Calculated properties

DFT-PBEsol gives NiReS<sub>4</sub> in Cmmm, #65 a formation energy of -0.20 eV/atom.

r²SCAN+rVV10 predicts that HgSnGePAs in Pm, #6 has a formation energy of 0.00 eV/atom.